formula; symmetry; functional; result
orthorhombic Cs2RbAgCl4; Cmcm, no. 63; r²SCAN+rVV10; "occupation n_5p per Cs atom 6.0; Cs 5p-band center vs. VBM (occupied states) -6.49 eV; occupation n_4p per Rb atom 6.0; Rb 4p-band center vs. VBM (occupied states) -9.32 eV; occupation n_4d per Ag atom 9.9; Ag 4d-band center vs. VBM (occupied states) -1.59 eV"
NiRu2PtAl4; R-3m; r²SCAN; "occupation n_3p per Al atom 2.1; Al 3p-band center vs. EF (occupied states) -4.94 eV"
trigonal Nb3SeIBr3Cl3; P3m1, no. 156; r²SCAN+rVV10; "occupation n_4p per Br atom 5.3; Br 4p-band center vs. VBM (occupied states) -3.11 eV; occupation n_3p per Cl atom 5.2; Cl 3p-band center vs. VBM (occupied states) -4.73 eV"
tetragonal MgTiIrIn; P4mm, no. 99; r²SCAN; "occupation n_3d per Ti atom 2.9; Ti 3d-band center vs. EF (occupied states) -2.39 eV; occupation n_5d per Ir atom 8.2; Ir 5d-band center vs. EF (occupied states) -3.42 eV; occupation n_5s per In atom 1.2; In 5s-band center vs. EF (occupied states) -6.13 eV"
rhombohedral Ta3Mo(PO4)6; R3, no. 146; r²SCAN+U; "occupation n_5d per Ta atom 2.3; Ta 5d-band center vs. VBM (occupied states) -6.47 eV; occupation n_4d per Mo atom 4.0; Mo 4d-band center vs. VBM (occupied states) -2.42 eV; occupation n_3p per P atom 1.0; P 3p-band center vs. VBM (occupied states) -6.95 eV"
cubic V6GeAs; Pm-3, no. 200; r²SCAN; "occupation n_4s per As atom 1.5; As 4s-band center vs. EF (occupied states) -12.49 eV; occupation n_4p per As atom 3.8; As 4p-band center vs. EF (occupied states) -4.79 eV"
Rb3Np(PO4)2; P-3m1; r²SCAN+U; "occupation n_3p per P atom 1.1; P 3p-band center vs. VBM (occupied states) -7.11 eV; occupation n_2p per O atom 5.0; O 2p-band center vs. VBM (occupied states) -4.85 eV"
orthorhombic LaNiZn2; Cmcm, no. 63; r²SCAN; "occupation n_3d per Zn atom 9.9; Zn 3d-band center vs. EF (occupied states) -7.27 eV"
Y3Rh3Ga8; Immm; r²SCAN; "occupation n_4p per Ga atom 2.2; Ga 4p-band center vs. EF (occupied states) -3.30 eV"
rhombohedral Ba2Sr2Mg3; R-3m, no. 166; r²SCAN; "occupation n_5p per Ba atom 6.0; Ba 5p-band center vs. EF (occupied states) -14.32 eV"
hexagonal Sc6Sn2Sb; P-62m, no. 189; r²SCAN; "occupation n_3d per Sc atom 1.9; Sc 3d-band center vs. EF (occupied states) -1.56 eV; occupation n_5s per Sn atom 1.4; Sn 5s-band center vs. EF (occupied states) -7.80 eV; occupation n_5p per Sn atom 3.5; Sn 5p-band center vs. EF (occupied states) -2.38 eV"
Zr2NiAs; Amm2; r²SCAN; "occupation n_4d per Zr atom 3.1; Zr 4d-band center vs. EF (occupied states) -2.13 eV; occupation n_3d per Ni atom 8.8; Ni 3d-band center vs. EF (occupied states) -2.10 eV; occupation n_4s per As atom 1.5; As 4s-band center vs. EF (occupied states) -12.14 eV"